Computed values

Crystal; Space group; Method; Result
Ba3Au2As4; C2/m, #12; r2SCAN+rVV10; "Ba 5d PDOS at E_F (states/eV/Ba atom) 0.040; Au 5d PDOS at E_F (states/eV/Au atom) 0.030; As 4s PDOS at E_F (states/eV/As atom) 0.010; As 4p PDOS at E_F (states/eV/As atom) 0.13"
schreibersite (Fe2NiP); -; r2SCAN meta-GGA; "Fe 3d PDOS at E_F (states/eV/Fe atom) 0.60; Ni 3d PDOS at E_F (states/eV/Ni atom) 0.40; P 3p PDOS at E_F (states/eV/P atom) 0.19"
Ca2Ni2Al3; C2/m, #12; r2SCAN meta-GGA; "Ca 3d PDOS at E_F (states/eV/Ca atom) 0.31; Ni 3d PDOS at E_F (states/eV/Ni atom) 0.32; Al 3p PDOS at E_F (states/eV/Al atom) 0.34"
Sc2PtGe2; C2/m, #12; r2SCAN meta-GGA; "Sc 3d PDOS at E_F (states/eV/Sc atom) 1.09; Pt 5d PDOS at E_F (states/eV/Pt atom) 0.24; Ge 4s PDOS at E_F (states/eV/Ge atom) 0.021; Ge 4p PDOS at E_F (states/eV/Ge atom) 0.24"
Sc5PtAl4; P4/mmm, #123; r2SCAN meta-GGA; "Sc 3d PDOS at E_F (states/eV/Sc atom) 0.49; Pt 5d PDOS at E_F (states/eV/Pt atom) 0.23; Al 3p PDOS at E_F (states/eV/Al atom) 0.13"
Y8GeSb5; I-4, #82; r2SCAN+rVV10; "Y 4d PDOS at E_F (states/eV/Y atom) 0.88; Ge 4s PDOS at E_F (states/eV/Ge atom) 0.006; Ge 4p PDOS at E_F (states/eV/Ge atom) 0.15; Sb 5s PDOS at E_F (states/eV/Sb atom) 0.007; Sb 5p PDOS at E_F (states/eV/Sb atom) 0.11"
Sc3MoAl8; R3m, #160; r2SCAN meta-GGA; "Sc 3d PDOS at E_F (states/eV/Sc atom) 0.76; Mo 4d PDOS at E_F (states/eV/Mo atom) 1.26; Al 3p PDOS at E_F (states/eV/Al atom) 0.13"
Y4MgRuCu2; R-3m, #166; r2SCAN meta-GGA; "Y 4d PDOS at E_F (states/eV/Y atom) 0.87; Ru 4d PDOS at E_F (states/eV/Ru atom) 0.41; Cu 3d PDOS at E_F (states/eV/Cu atom) 0.12"
Ti6CoSn2; P-62m, #189; r2SCAN meta-GGA; "Ti 3d PDOS at E_F (states/eV/Ti atom) 0.58; Co 3d PDOS at E_F (states/eV/Co atom) 0.43; Sn 5s PDOS at E_F (states/eV/Sn atom) 0.007; Sn 5p PDOS at E_F (states/eV/Sn atom) 0.12"
Sm2CoGe2; C2/m, #12; r2SCAN meta-GGA; "Sm 5d PDOS at E_F (states/eV/Sm atom) 0.61; Co 3d PDOS at E_F (states/eV/Co atom) 0.87; Ge 4s PDOS at E_F (states/eV/Ge atom) 0.016; Ge 4p PDOS at E_F (states/eV/Ge atom) 0.21"
Ca3Pt2Ag; P4/mmm, #123; r2SCAN meta-GGA; "Ca 3d PDOS at E_F (states/eV/Ca atom) 0.21; Pt 5d PDOS at E_F (states/eV/Pt atom) 0.084; Ag 4d PDOS at E_F (states/eV/Ag atom) 0.021"
LaMn4Sn6; I-42m, #121; r2SCAN meta-GGA; "La 5d PDOS at E_F (states/eV/La atom) 0.86; La 4f PDOS at E_F (states/eV/La atom) 0.17; Mn 3d PDOS at E_F (states/eV/Mn atom) 0.82; Sn 5s PDOS at E_F (states/eV/Sn atom) 0.051; Sn 5p PDOS at E_F (states/eV/Sn atom) 0.38"
Sc3RuRh2Ga3; P-62m; r2SCAN meta-GGA; "Sc 3d PDOS at E_F (states/eV/Sc atom) 0.83; Ru 4d PDOS at E_F (states/eV/Ru atom) 0.66; Rh 4d PDOS at E_F (states/eV/Rh atom) 0.52; Ga 4s PDOS at E_F (states/eV/Ga atom) 0.044; Ga 4p PDOS at E_F (states/eV/Ga atom) 0.70"
HfZnSi; Pnma, #62; r2SCAN meta-GGA; "Hf 5d PDOS at E_F (states/eV/Hf atom) 0.34; Zn 3d PDOS at E_F (states/eV/Zn atom) 0.007; Si 3p PDOS at E_F (states/eV/Si atom) 0.046"
EuPtH6; R-3m; r2SCAN meta-GGA; "Eu 5d PDOS at E_F (states/eV/Eu atom) 0.005; Eu 4f PDOS at E_F (states/eV/Eu atom) 0.29; Pt 5d PDOS at E_F (states/eV/Pt atom) 0.003; H 1s PDOS at E_F (states/eV/H atom) 0.001"
CaPdZnGa2; I-4m2; r2SCAN meta-GGA; "Ca 3d PDOS at E_F (states/eV/Ca atom) 0.43; Pd 4d PDOS at E_F (states/eV/Pd atom) 0.27; Zn 3d PDOS at E_F (states/eV/Zn atom) 0.016; Ga 4s PDOS at E_F (states/eV/Ga atom) 0.058; Ga 4p PDOS at E_F (states/eV/Ga atom) 0.56"